Calculated properties

[r2SCAN] VNi3Rh in Cm, monoclinic: vanadium 3d density of states at the Fermi energy per eV per vanadium atom = 1.18, nickel 3d density of states at the Fermi energy per eV per nickel atom = 1.03, rhodium 4d density of states at the Fermi energy per eV per rhodium atom = 0.78
[r2SCAN] Sc6C2AsSe3 in C2/m: scandium 3d density of states at the Fermi energy per eV per scandium atom = 0.38, carbon 2p density of states at the Fermi energy per eV per carbon atom = 0.032, arsenic 4s density of states at the Fermi energy per eV per arsenic atom = 0.002, arsenic 4p density of states at the Fermi energy per eV per arsenic atom = 0.055, selenium 4p density of states at the Fermi energy per eV per selenium atom = 0.037
[r2SCAN] Ag5Se2S in Imm2, orthorhombic: silver 4d density of states at the Fermi energy per eV per silver atom = 0.23, selenium 4p density of states at the Fermi energy per eV per selenium atom = 0.94, sulfur 3p density of states at the Fermi energy per eV per sulfur atom = 0.76
[r2SCAN] MgPtAl5 in P4/mmm: platinum 5d density of states at the Fermi energy per eV per platinum atom = 0.15, aluminum 3p density of states at the Fermi energy per eV per aluminum atom = 0.24
[r2SCAN] ZrPdSb in Pnma, orthorhombic: zirconium 4d density of states at the Fermi energy per eV per zirconium atom = 0.86, palladium 4d density of states at the Fermi energy per eV per palladium atom = 0.16, antimony 5s density of states at the Fermi energy per eV per antimony atom = 0.008, antimony 5p density of states at the Fermi energy per eV per antimony atom = 0.098
[r2SCAN] MnFeOTe in P2_1/m, monoclinic: manganese 3d density of states at the Fermi energy per eV per manganese atom = 0.083, iron 3d density of states at the Fermi energy per eV per iron atom = 0.64, oxygen 2p density of states at the Fermi energy per eV per oxygen atom = 0.056, tellurium 5s density of states at the Fermi energy per eV per tellurium atom = 0.002, tellurium 5p density of states at the Fermi energy per eV per tellurium atom = 0.20
[r2SCAN] Sr3TiIrO7 in I4mm, tetragonal: strontium 4d density of states at the Fermi energy per eV per strontium atom = 0.022, titanium 3d density of states at the Fermi energy per eV per titanium atom = 0.004, iridium 5d density of states at the Fermi energy per eV per iridium atom = 1.09, oxygen 2p density of states at the Fermi energy per eV per oxygen atom = 0.10
[r2SCAN] Hf3VFe4 in P4/mmm, tetragonal: hafnium 5d density of states at the Fermi energy per eV per hafnium atom = 0.30, vanadium 3d density of states at the Fermi energy per eV per vanadium atom = 0.46, iron 3d density of states at the Fermi energy per eV per iron atom = 0.61